DFT results

[SevenNet-l3i5 (machine-learned potential)] CdCuSi (space group F-43m): arithmetic mean of the Voigt and Reuss shear moduli = 17.22 GPa, Hill Young's modulus EH = 47.85 GPa, elastic stiffness constant C11 = 93.43 GPa, elastic stiffness constant C12 = 61.47 GPa, elastic stiffness constant C44 = 18.10 GPa, νH = 0.389
[rVV10] CaSnCl4 (space group C2/m): arithmetic mean of the Voigt and Reuss shear moduli = 9.36 GPa, Hill Young's modulus EH = 24.25 GPa, νH = 0.295
[PET-OMat-S (machine-learned potential)] Be2SnSiAs4 (space group I-4): arithmetic mean of the Voigt and Reuss shear moduli = 46.33 GPa, Hill Young's modulus EH = 112.9 GPa, elastic stiffness constant C11 = 111.4 GPa, elastic stiffness constant C12 = 44.66 GPa, elastic stiffness constant C13 = 44.48 GPa, elastic stiffness constant C33 = 111.4 GPa
[GGA-PBEsol] Cs2Li2PtO4 (space group C2/m): arithmetic mean of the Voigt and Reuss shear moduli = 34.21 GPa, Hill Young's modulus EH = 86.23 GPa, νH = 0.260, speed of sound (longitudinal, polycrystalline) = 3.874 km s⁻¹, polycrystalline shear wave velocity = 2.205 km s⁻¹
[SOGGA] Rb2CaMgAs2 (space group P-4m2): arithmetic mean of the Voigt and Reuss shear moduli = 14.70 GPa, Hill Young's modulus EH = 36.90 GPa, elastic stiffness constant C11 = 53.38 GPa, elastic stiffness constant C12 = 11.35 GPa, elastic stiffness constant C13 = 15.09 GPa
[SevenNet-0 (machine-learned potential)] YTl2BiSeS3 (space group Pm): arithmetic mean of the Voigt and Reuss shear moduli = 15.71 GPa, Hill Young's modulus EH = 41.49 GPa, frequency of the highest optical mode at Γ in the computed cell = 230.1 1/cm, mixing energy relative to YTl2BiS4 and YTl2BiSe4 in the P2/m structure = 5.492 meV/atom, νH = 0.320, speed of sound (longitudinal, polycrystalline) = 3.020 km s⁻¹
[GGA-PBEsol] KNaAg2Se2 (space group P-3m1): arithmetic mean of the Voigt and Reuss shear moduli = 15.93 GPa, Hill Young's modulus EH = 41.27 GPa, elastic stiffness constant C11 = 92.13 GPa, elastic stiffness constant C12 = 49.84 GPa, elastic stiffness constant C13 = 18.97 GPa, elastic stiffness constant C33 = 25.15 GPa
[PET-OMat-S (machine-learned potential)] Ta4SiC2As (space group P-6m2): arithmetic mean of the Voigt and Reuss shear moduli = 115.2 GPa, Hill Young's modulus EH = 292.0 GPa, elastic stiffness constant C11 = 313.8 GPa, elastic stiffness constant C12 = 104.0 GPa, elastic stiffness constant C13 = 178.7 GPa, elastic stiffness constant C33 = 363.2 GPa
[PET-MAD-S 1.6 (machine-learned potential)] Pt4Ge4Te3S (space group R3): arithmetic mean of the Voigt and Reuss shear moduli = 66.73 GPa, Hill Young's modulus EH = 169.0 GPa, frequency of the highest optical mode at Γ in the computed cell = 279.1 1/cm, mixing energy relative to PtGeTe and PtGeS in the P213 structure = 36.94 meV/atom, νH = 0.266, speed of sound (longitudinal, polycrystalline) = 4.514 km s⁻¹
[PET-OMat-S (machine-learned potential)] Pb2Se3S (space group Pm): arithmetic mean of the Voigt and Reuss shear moduli = 7.67 GPa, Hill Young's modulus EH = 21.33 GPa, frequency of the highest optical mode at Γ in the computed cell = 352.5 1/cm, νH = 0.391, speed of sound (longitudinal, polycrystalline) = 2.679 km s⁻¹, polycrystalline shear wave velocity = 1.134 km s⁻¹
[GGA-PBEsol] Sr2Se3 (space group I41md): arithmetic mean of the Voigt and Reuss shear moduli = 17.52 GPa, Hill Young's modulus EH = 45.78 GPa, elastic stiffness constant C11 = 75.09 GPa, elastic stiffness constant C12 = 6.40 GPa, elastic stiffness constant C13 = 29.50 GPa
[PET-OMat-S (machine-learned potential)] TaNbNi4Al6 (space group I4/mmm): arithmetic mean of the Voigt and Reuss shear moduli = 78.24 GPa, Hill Young's modulus EH = 201.3 GPa, elastic stiffness constant C11 = 256.0 GPa, elastic stiffness constant C12 = 86.38 GPa, elastic stiffness constant C13 = 133.4 GPa, elastic stiffness constant C33 = 195.8 GPa